Calculated properties

With r2SCAN+rVV10, we obtain for AuBrMo2S4 (Pmc2_1) a volumetric mass density of 5.85 g/cm^3, an energy above the lowest-energy combination of other phases of 31 meV atom⁻¹ and a cohesive energy of 4.44 eV/atom.
With r2SCAN+U, we obtain for NiO5Ra3 (I4/mcm) a volumetric mass density of 8.19 g/cm^3, an energy above the lowest-energy combination of other phases of 54 meV atom⁻¹ and a DOS at the Fermi level of 0.30 per eV per atom.
Calculations on BeEuS4Si (I222) with r2SCAN+rVV10 yield a volumetric mass density of 3.61 g/cm^3, an energy above the lowest-energy combination of other phases of 7 meV atom⁻¹ and a cohesive energy of 4.75 eV/atom.
With DFT-r2SCAN, we obtain for HfMo2N (P4/nmm) a volumetric mass density of 11.59 g/cm^3, a cohesive energy of 6.55 eV/atom and a DOS at the Fermi level of 0.385 per eV per atom.
With r2SCAN+U+rVV10, we obtain for Cl4CoCs (P2_1/c) a volumetric mass density of 3.39 g/cm^3 and an energy above the lowest-energy combination of other phases of 118 meV atom⁻¹.
With DFT-r2SCAN, we obtain for F6NaScTl2 (Fm-3m) a volumetric mass density of 6.24 g/cm^3 and an energy above the lowest-energy combination of other phases of -44 meV atom⁻¹.
Calculations on AgCl6MoPd (P312) with r2SCAN+U+rVV10 yield a volumetric mass density of 4.23 g/cm^3 and an energy above the lowest-energy combination of other phases of 30 meV atom⁻¹.
With r2SCAN+rVV10, we obtain for AgBi2I3O2 (C222_1) a volumetric mass density of 7.39 g/cm^3, a cohesive energy of 3.10 eV/atom and a DOS at the Fermi level of 0.114 per eV per atom.
Calculations on Sr2La2Cu3O10 (I4/mmm) with DFT-r2SCAN yield a volumetric mass density of 6.55 g/cm^3, a cohesive energy of 5.20 eV/atom and a DOS at the Fermi level of 0.169 per eV per atom.
With r2SCAN+rVV10, we obtain for Li2PtS2 (Immm) a volumetric mass density of 5.04 g/cm^3, an energy above the lowest-energy combination of other phases of 137 meV atom⁻¹ and a cohesive energy of 4.08 eV/atom.
With DFT-r2SCAN, we obtain for InPt2Y (R-3m) (no spin) a volumetric mass density of 12.30 g/cm^3, a cohesive energy of 5.47 eV/atom and a DOS at the Fermi level of 0.44 per eV per atom.
With DFT-PBE, we obtain for Br4SbTl (P2/c) a volumetric mass density of 4.49 g/cm^3, an energy above the lowest-energy combination of other phases of 14 meV atom⁻¹ and a cohesive energy of 2.41 eV/atom.
With DFT-r2SCAN, we obtain for GaGdPt (Pnma) a volumetric mass density of 11.79 g/cm^3, an energy above the lowest-energy combination of other phases of -68 meV atom⁻¹, a cohesive energy of 5.33 eV/atom and a DOS at the Fermi level of 0.52 per eV per atom.
With r2SCAN+rVV10, we obtain for Ba2Hf2SSe5 (P2_1/m) a volumetric mass density of 6.58 g/cm^3, an energy above the lowest-energy combination of other phases of 1 meV atom⁻¹ and a cohesive energy of 5.42 eV/atom.
With DFT-r2SCAN, we obtain for Li2TiSiO5 (P-1) a volumetric mass density of 2.93 g/cm^3 and a cohesive energy of 5.86 eV/atom.
With DFT-PBE, we obtain for B2Rh2Sr (Fddd) a volumetric mass density of 6.85 g/cm^3, an energy above the lowest-energy combination of other phases of -22 meV atom⁻¹, a cohesive energy of 5.67 eV/atom and a DOS at the Fermi level of 0.20 per eV per atom.